Simulation summary

We ran PET-OMat-S (machine-learned potential) on the Al2InSb3(11-20) surface (No. 156) (film 4.5 angstroms in thickness) and found that its surface energy is 0.38 J/m². When the (11-20) surface of Au2Ag (P-3m1) (5.8 Å film) is calculated with PBE (remark: doubtful: it includes the strain energy of another functional's geometry), the surface energy is 0.89 J/m². We ran revPBE+D3(BJ) on the zinc-blende AlAs(110) surface (No. 216) (film 8.0 angstroms in thickness) and found that its surface energy is 1.11 J/m². When the C2HfZr(10-10) surface (No. 166) (film 4.7 angstroms in thickness) is calculated with PBE (remark: doubtful: it includes the strain energy of another functional's geometry), the surface energy is 3.98 J/m². We ran r2SCAN on the orthorhombic CaH2(010) surface (film 7.1 angstroms in thickness) and found that its surface energy is 0.71 J/m². When the B3N2P(100) surface (No. 44) (film 6.9 angstroms in thickness) is calculated with LDA, the surface energy is 1.45 J/m². We ran PBE+D3(BJ) on the AlGaN2(100) surface (No. 115) (film 4.7 angstroms in thickness) (remark: doubtful: it includes the strain energy of another functional's geometry) and found that its surface energy is 2.49 J/m². When the (100) surface of alpha-CdSO4 (Pmn21) (9.9 Å film) is calculated with SevenNet-l3i5 (machine-learned potential), the surface energy is 0.32 J/m². We ran SevenNet-0 (machine-learned potential) on the (100) surface of RuCoSi2 (P21) (13.8 Å film) and found that its surface energy is 1.86 J/m². When the PdSSe(010) surface (No. 19) (film 8.6 angstroms in thickness) is calculated with PBEsol, the surface energy is 0.62 J/m². We ran PET-OMAD-S (machine-learned potential) on the B1 LuS(001) surface (film 10.6 angstroms in thickness) and found that its surface energy is 0.29 J/m². We ran r2SCAN on the CMgSSn(11-20) surface (No. 160) (film 5.7 angstroms in thickness) (remark: doubtful: it includes the strain energy of another functional's geometry) and found that its surface energy is -0.21 J/m². When the Al2As5Ga2In(11-20) surface (No. 160) (film 8.2 angstroms in thickness) is calculated with PBE, the surface energy is 0.55 J/m². We ran r2SCAN on the fcc La(001) surface (film 10.3 angstroms in thickness) and found that its surface energy is 0.76 J/m². When the CdO(001) surface (No. 225) (film 20.9 angstroms in thickness) is calculated with revPBE+D3(BJ) (remark: doubtful: it includes the strain energy of another functional's geometry), the surface energy is 0.95 J/m². In experiments on CdO (Fm-3m), the mean surface energy is 0.5 J/m² (rough surface enthalpy from heat of dissolution of powder, heat of solution calorimetry). When the δ′-Al3Li(311) surface (No. 221) (film 12.1 angstroms in thickness) is calculated with PBE+D3 (remark: doubtful: it includes the strain energy of another functional's geometry), the surface energy is 1.25 J/m².